compound & space group & case & method & remark & result \\
\hline
Cl on Te's site in free-standing monolayer GaTe & - & - & dielectric-dependent range-separated hybrid r2SCAN & - & equilibrium charge state at midgap 1 e; upper limit of the stable charge-state range 1 e; stable charge state, min. -1 e \\
adsorbate-free Cu(100) & - & recoil ejection of Cu from the surface, kick along the outward normal to the Cu atom, which has 8 Cu-Cu bonds to the surface and is outermost, 1.01 nm² cell at 0 K & r2SCAN & - & mean length of its Cu-Cu bonds to the surface (before the kick) 2.50 Å; initial Bader charge of the Cu recoil atom -0.02 e; average net atomic charge (Bader) per Cu atom bonded to it before the recoil is applied 0.00 e \\
interstitial H in amorphous In-Ga-O with an In/Ga atomic ratio of 2/1 & - & independent structural model 2 with 180 atoms & r2SCAN + transition-state theory & a learned potential made the glass; not checked against measurements & ratio of proton to deuteron diffusion coefficients at 100 °C 2.7; ratio of proton to deuteron diffusion coefficients at 200 °C 2.1; ratio of proton to deuteron diffusion coefficients at 300 °C 1.8; ratio of proton to deuteron diffusion coefficients at 400 °C 1.7 \\
Hf5Si3 & P63/mcm & r2SCAN structure & r2SCAN & - & (ρ₀λ)_a, constant mean free path 29.6 ×10⁻¹⁶ Ω m²; ρ₀λ product along c (constant mean free path approximation) 16.6 ×10⁻¹⁶ Ω m²; product of bulk resistivity and electron mean free path ρ$_{0λ}$ (constant λ, conductivity averaged over directions) 23.5 ×10⁻¹⁶ Ω m² \\
the reaction CH3C(C)NC* → CH2C(C)NC* + H* on Co/Si-terminated CoSi(100) & - & - & r2SCAN+rVV10//rev-vdW-DF2 & the same calculation in rev-vdW-DF2 missed its lab check; the slab's lower magnetic state isn't used & activation energy from the adsorbed reactant 0.57 eV \\
[Co(OH)$_{3}$(H$_{2}$O)$_{3}$] species in an aqueous medium & - & singlet state, octahedral geometry & B3LYP-D4/C-PCM with no outer waters & - & length of the O–H bond to the most positive H atom 0.972 angstrom; ZPVE 304.0 kJ/mol; coordination number of cobalt 6 \\
TiN & Fm$\bar{3}$m & zinc interstitial (Zn$_\text{i}$) & r2SCAN & not checked against measurements & heat of solution of Zn from bulk zinc 9.28 eV \\
a-Al$_{2}$O$_{3}$ with F coverage of 7.2 nm⁻² & - & surface O atom (bonded to 3 Al; 3.7 Å below the adsorbate-free surface's top heavy atom) beside intact adsorbed AlEt3, adsorbed at a surface density of 0.90 × 10¹⁴ per cm² & r2SCAN on r2SCAN+rVV10 geometries & one small patch, and a learned potential made the glass; the surface is metastable, as it has a lower form; partly dissociated, with a bond stretched by over 18%; a bond of the surface opens & ground-state partial charge on O from Bader analysis -1.66 e; Q$_{Bader}$ of O (final state, incl. core-hole charge) -0.95 e \\
a free-standing (001) film of 5 cation layers cut from α-PbO2-type (Pbcn) TiO2 & - & indexed on a 4.5 × 5.5 × 4.9 Å cell, bare & one-shot HSE06 on r2SCAN+rVV10 orbitals and geometries & not checked against measurements & specific surface energy (mean of both faces) 1.20 J m⁻² \\
the aqueous cleavage of the Zn-O bond of Zn(OH)(H2O)2-OGa(OH)2(H2O) (a cluster model of an oxide of In, Ga, Zn or Sn, such as IGZO or ITO) by H3PO4 & - & 3 further explicit waters, etchant at 1 mol/L, a path on which the metal first binds the new group & B3LYP-D4/C-PCM & this method missed its lab check; the metal has fewer neighbors than in many solids, so may react far more easily than its film; the metal may hold too few waters; ωB97M-V's barriers on metals are below measured ones; forms with a further bridge, which can be much lower, were left out & Gibbs free energy rise ΔG (25 °C, between the two barrier-defining points of ωB97M-V) 10.1 kJ/mol \\
(10$\bar{1}$5)[1$\bar{2}$10] symmetric tilt grain boundary in hcp Re & - & - & r2SCAN & not checked against measurements & bulk cleavage energy on the grain boundary planes 6.79 J m⁻² \\
the aqueous cleavage of the Al-O bond of Al(OH)2(H2O)-OAl(OH)2(H2O) (a cluster model of Al2O3) by OH⁻ & - & 3 further explicit waters, etchant at 1 mol/L, hydrolysis & LC-ωPBE-D3(BJ)/SMD//B3LYP-D4 & this method missed its lab check; the metal has fewer neighbors than in many solids, so may react far more easily than its film; the metal may hold too few waters; ωB97M-V's barriers on metals are below measured ones; forms with a further bridge, which can be much lower, were left out & ΔG‡(25 °C, largest rise from reactants or any earlier minimum) 28.5 kJ/mol; log10 of the Eyring rate constant per bond (s⁻¹) at 25 °C and 1 M etchant 7.8 \\
α-quartz SiO2 & P3221 & As on Si's site, charge 0, spin 1/2, about C2 symmetry, nucleus: As with 4 O at 1.74 to 1.82 Å, part of the defect and with the most spin & PBEsol on HSE06 geometries & this charge is never the stable one & ⁷⁵As nuclear quadrupole coupling constant -59.8 MHz; ∫(ρ↑ − ρ↓) dV over the atom's Voronoi cell 0.373 electrons \\
AB-type thermal ALD of Mo on Mo(321) (A = MoH2Cp2, B = H$_{2}$O) & - & doses: 10 Pa for 2 s then 100 Pa for 10 s, with 5 s purges & a mean-field microkinetic model on optB88-vdW//rev-vdW-DF2 (worse than guessing on published processes) & this model missed its lab check; every site acts as a step edge in the model; the precursor already loosens a ligand as it lands; the model has no sink for the precursor's carbon, so any that stays limits growth; saturation is unsure, as dense layers rebuild the surface; self-limited growth, with solid Mo2C favoured & net number of Mo atoms deposited per unit area per cycle at 300 °C 1.6 atoms/nm² \\
clean TiSi$_{2}$(001) with the C54 structure & - & reaction MoO2Cl2 → MoO2Cl* + Cl* at a full inhibitor layer of (dimethylamino)trimethylsilane (bound by SiMe3(NMe2) → SiC3H9* + C2H6N*; 1.3 per nm²), less one molecule per cell,, surface cell area 1.57 nm², p = 10 Pa & transition-state theory on r2SCAN+rVV10 & not checked against measurements; the product can fall back, so it assumes a further step that takes 1 s; the slab has a lower form; with estimated vibrations & log10 of the net rate per site in s⁻¹ at 250 °C, for this reaction in the absence of competing ones -3.7; log10 of the net rate per site in s⁻¹ at 400 °C, for this reaction in the absence of competing ones -2.9; log10 of the net rate per site in s⁻¹ at 550 °C, for this reaction in the absence of competing ones -2.4 \\
Cl_O in amorphous In-Ga-Zn-O (In:Ga:Zn = 1:1:2) & - & at an O site originally bonded to In at 2.04 Å, Zn at 2.07 Å, Zn at 2.10 Å, In at 2.17 Å, Fermi level at the conduction band minimum, against ½Cl2 and ½O2 & r2SCAN & a learned potential made the glass; not checked against measurements; one site in one model; in a larger cell the conduction band may take its electrons; includes a lasting rearrangement of the glass & defect formation energy, q = -1 1.83 eV \\
one Na atom on free-standing monolayer 1T-HfS2 with one S vacancy in the upper face & - & - & RPBE on r2SCAN+rVV10 geometries & not checked against measurements & crossing barrier from the upper face to the lower face, with the landed adatom as initial state 3.25 eV; activation energy for passing through the sheet from below, starting from the landing site 3.31 eV \\
aqueous cleavage of the Ge-S bond of Ge(OH)3-SGeH3 (a cluster model of sulfur-passivated germanium) by OH⁻ & - & associative attack at 1 molar etchant, with 3 more water molecules included explicitly & ωB97M-V/SMD//B3LYP-D4 & this method missed its lab check & gas-phase electronic contribution to the activation free energy at 25 °C 27.9 kJ/mol; continuum solvation correction ΔΔG_solv to the free-energy barrier at 25 °C 12.4 kJ/mol; ZPE contribution to ΔG‡ at 25 °C -2.4 kJ/mol; thermal enthalpy correction to ΔG‡ (excluding ZPE) at 25 °C -2.8 kJ/mol; −TΔS‡ at 25 °C 7.4 kJ/mol \\
NH$_{2}$/NH-terminated β-Si$_{3}$N$_{4}$(0001) (6.0 NH$_{2}$ nm⁻², 6.0 NH nm⁻²) & - & band of the symmetric N-H stretch of hydrogen-bonded NH2 bonded to Hf and Si (one mode per cell) at the reacting site before the step N-HfCl3* + NH3 → N-HfCl2(NH2)* + HCl (earlier: HfCl4 binds at N-H and loses Cl as HCl), in-plane cell area of 1.5 nm² & rev-vdW-DF2 & such values missed their lab check in r2SCAN+rVV10 & harmonic wavenumber 3267 1/cm \\
the reaction AlH3(N(CH3)3)* → AlH3* + N(CH3)3* on Ni(111) & - & - & RPBE//rev-vdW-DF2 & it probably has a faster way to split; no saddle, and the path may rise further; the top lies below the separated reactants or products & energy barrier of the proposed pathway from the adsorbed reactant 1.00 eV; top of the proposed energy profile, with the gas-phase reactant as the zero of energy -0.75 eV \\
polar orthorhombic (Pca21) Hf0.5Zr0.5O2 with Gd on 12.5% of the cation sites and compensating vacancies on 3.12% of the O sites & - & (001) film at +2% biaxial strain, one quasi-random Hf14Zr14Gd4O62 cell & r2SCAN+rVV10 & - & crystal density 7.918 g/cm³; effective phonon frequency of the polar modes 271 1/cm \\
ZnGaInO$_{4}$ & P2/m & hydrogen interstitial complexed with a gallium vacancy defect (H$_\text{i}$–Vac$_\text{Ga}$), ordered cations, spin moment of 1 μB in the -1 charge state and 0 μB in the -2 charge state & HISS & one charge is never the lowest (negative U); this method missed its lab check & transition level ε(−/2−) measured from the VBM 1.81 eV; transition level ε(−/2−) measured down from the CBM 2.23 eV \\
gaseous MoO(NH2)⁺ & - & cation of: amidooxomolybdenum & ωB97M-V//ωB97X-D3(BJ) & - & spin multiplicity of the ground state 3 \\
the gas-phase dissociative electron attachment e⁻ + IrOCl → IrO + Cl⁻ & - & - & B2GP-PLYP-D3(BJ)//ωB97X-D3(BJ) & not checked against measurements; a ground state's spin is unsure & thermochemical onset at 0 K 0.75 eV \\
Au(111) with 5.2 Cl per nm² on its terrace & - & etch step *AuCl2 + *Cl → AuCl3(g) (the Au is an adatom, and takes Cl from the terrace), 1.16 nm² cell & RPBE//r2SCAN+rVV10 & not checked against measurements & reaction energy to the separated products 1.13 eV; energy of reaction to the adsorbed products, desorption energy not included 0.20 eV; E$_{des}$ of the gaseous product 0.93 eV \\
vacuum-separated HfO$_{2}$ (100) slab containing 5 cation planes and constructed from the nonpolar orthorhombic structure (space group Pbcn) & - & pristine surface, indexed using lattice parameters 4.9, 5.7 and 5.2 Å & r2SCAN+rVV10 & not checked against measurements; the k-mesh can miss a band edge & IP (average of both sides) 7.70 eV; electron affinity E$_{vac}$ − E$_{C}$ (avg. of both sides) 3.20 eV; theoretical VBM–CBM gap (counting any surface states) 4.50 eV \\
4H-SiC & - & substitutional boron on the carbon site complexed with substitutional boron on the carbon site (B$_\text{C}$–B$_\text{C}$), 4H polytype, charge -1, spin 1/2, on the quasi-cubic site of C and the quasi-cubic site of C, about Cs symmetry, nucleus: Si with 3 C at 1.88 to 1.91 Å and 1 B at 1.96 Å, 1.96 Å from the atom with the most spin, mean of 2 alike & r2SCAN on HSE06 geometries & the isotropic part lacks core polarization & isotropic hyperfine constant a(²⁹Si) -53.5 MHz; anisotropic ²⁹Si hyperfine constant b (A∥ = a + 2b) -11.4 MHz \\
diamond-cubic Ge & Fd-3m & interstitial Ge, at the measured lattice, charge +1, spin 1/2, about Cs symmetry, nucleus: Ge with 4 Ge at 2.41 to 2.44 Å, 7.33 Å from the atom with the most spin & HSE06 & this charge is never the stable one; the isotropic part lacks core polarization & ⁷³Ge A-tensor principal component with the smallest absolute value -7.48 MHz; intermediate-magnitude principal value of the ⁷³Ge hyperfine tensor -7.78 MHz; germanium-73 hyperfine interaction along the principal axis of strongest coupling -12.2 MHz \\
Si(100)-(2×1), with one OH and one H on each dimer, and every OH on the same side of the row & - & butanethiol adsorbed, 1.18 nm² cell & ωB97M-V//r2SCAN+rVV10 & not checked against measurements & adsorption energy for molecular (undissociated) adsorption, negative if favourable -0.65 eV \\
cyclo[CH$_{2}$CH$_{2}$CH$_{2}$CH$_{2}$CH]* ⟶ cyclo[CH$_{2}$CH$_{2}$CH$_{2}$CHCH]* + H* on NbSi$_{2}$(10$\bar{1}$2) with Si termination & - & - & optB88-vdW//rev-vdW-DF2 & the same calculation in rev-vdW-DF2 missed its lab check & activation energy from the adsorbed reactant 1.16 eV \\
C$_{6}$H$_{6}$* → cyclo[CCHCHCHCHCH]* + H* on the W(110) surface & - & - & rev-vdW-DF2 & not checked against measurements & energy change of the surface reaction, each species adsorbed on its own -0.04 eV \\
Ti5Si3 & P63/mcm & N on Si's site & PBEsol & not checked against measurements & E$_{f}$ − E$_{f}$,min for N sites, Ti-rich limit bounded by zero native defect formation energy 2.26 eV; E$_{f}$ − E$_{f}$,min for N sites, Si-rich limit bounded by zero native defect formation energy 4.62 eV; defect formation energy relative to the lowest-energy N site, with chemical potentials halfway between their extremes 3.44 eV \\